{"compound": "Mn-Ru-Ir compound MnRu2Ir5", "space_group": "I4/mmm", "system": "99Ru nuclear gamma resonance (NGR) spectrum", "method": "r2SCAN", "chemical isomer shift of Ru relative to ruthenium metal [mm/s]": -0.09, "eQV_zz(Ru) [mm/s]": -0.06, "EFG Vzz (Ru) [×10²¹ V/m²]": -0.79, "(Vxx − Vyy)/Vzz at the Ru site": 0.00}
{"compound": "Y-Ru-Ga compound Y10RuGa3", "space_group": "P6_3/mmc", "system": "99Ru nuclear gamma resonance (NGR) spectrum", "method": "r2SCAN", "chemical isomer shift of Ru relative to ruthenium metal [mm/s]": 0.36, "eQV_zz(Ru) [mm/s]": 0.75, "EFG Vzz (Ru) [×10²¹ V/m²]": 9.67, "(Vxx − Vyy)/Vzz at the Ru site": 0.00}